First-principles data

Q: What does DFT-r2SCAN give for trigonal CaAl<sub>2</sub>C<sub>2</sub> (P-3m1)?
A: The Tr(κ<sub>L</sub>)/3 at 300 K is 30.41 W/m·K, the κ<sub>L</sub> perpendicular to c at 300 K is 35.58 W/m·K, the lattice contribution to the c-axis thermal conductivity at 300 K is 20.08 W/m·K and the direction-averaged lattice contribution to the thermal conductivity at 300 K with every element isotopically pure is 31.39 W/m·K.

Q: What does DFT-PBEsol give for wurtzite CdS (P63mc)?
A: The Tr(κ<sub>L</sub>)/3 at 300 K is 14.41 W/m·K, the κ<sub>L</sub> perpendicular to c at 300 K is 14.22 W/m·K, the lattice contribution to the c-axis thermal conductivity at 300 K is 14.79 W/m·K and the direction-averaged lattice contribution to the thermal conductivity at 300 K with every element isotopically pure is 15.19 W/m·K.
In experiments on it, the thermal conductivity is 20 W/(m K) (300 K), the thermal conductivity is 14 W/(m K) (greenockite, in the basal plane) and the thermal conductivity is 16 W/(m K) (greenockite, along c).

Q: What does PET-MAD-S 1.6 (machine-learned potential) give for MgZnO2 (R3m) (-2% biaxial strain in the (0001) plane)?
A: The Tr(κ<sub>L</sub>)/3 at 300 K is 45.76 W/m·K, the κ<sub>L</sub> perpendicular to c at 300 K is 51.41 W/m·K, the lattice contribution to the c-axis thermal conductivity at 300 K is 34.47 W/m·K and the direction-averaged lattice contribution to the thermal conductivity at 300 K with every element isotopically pure is 50.15 W/m·K.

Q: What does DFT-PBEsol give for tetragonal ordered Hf<sub>0.5</sub>Zr<sub>0.5</sub>O<sub>2</sub> (P-4m2) (remark: doubtful: two programs disagree under PBEsol)?
A: The Tr(κ<sub>L</sub>)/3 at 300 K is 4.114 W/m·K, the κ<sub>L</sub> perpendicular to c at 300 K is 4.487 W/m·K, the lattice contribution to the c-axis thermal conductivity at 300 K is 3.370 W/m·K and the direction-averaged lattice contribution to the thermal conductivity at 300 K with every element isotopically pure is 4.120 W/m·K.